Calculated properties

compound; system; theory; remark; log10 of the rate constant of crossing the barrier in s⁻¹ (from the adsorbed state, 300 °C); log10 of the rate constant of crossing the barrier in s⁻¹ (from the adsorbed state, 400 °C)
Ge(111):H with one H bonded to each outermost Ge; reaction Ge-H* + AlMe3 → Ge-AlMe2* + CH4 (ligand exchange on a hydrogen-ended surface), 1.25 nm² supercell; transition-state theory on r²SCAN+rVV10; not checked against measurements; 4.6; 5.7